r²SCAN run on Zr4Cu2C [Fd-3m] finished: states at the Fermi level = 0.65 per eV per atom
r²SCAN run on tetragonal Ca2NiAuN [P4/mmm] finished: states at the Fermi level = 0.39 per eV per atom
r²SCAN run on cubic ZrCoCuAl [F-43m] finished: states at the Fermi level = 0.31 per eV per atom
r2SCAN+rVV10 run on Sr2PdBi3 [Pmm2] finished: states at the Fermi level = 0.29 per eV per atom
r²SCAN run on TiAuZn [P-62m] finished: states at the Fermi level = 0.35 per eV per atom
r²SCAN run on MgGa3 [Pmm2] finished: states at the Fermi level = 0.38 per eV per atom
r²SCAN run on tetragonal Mg2IrPt [P4/mmm] finished: states at the Fermi level = 0.34 per eV per atom
r²SCAN run on orthorhombic YAg3Al2 [Cmcm] finished: states at the Fermi level = 0.49 per eV per atom
r²SCAN run on Sr2NiRh2 [Cmce] finished: states at the Fermi level = 0.50 per eV per atom
r²SCAN run on orthorhombic Ni3Pt [Cmmm] finished: states at the Fermi level = 1.22 per eV per atom
r²SCAN run on YZr5 [Amm2] finished: states at the Fermi level = 0.64 per eV per atom
r2SCAN+rVV10 run on tetragonal Y5Bi4P [I4/m] finished: states at the Fermi level = 0.13 per eV per atom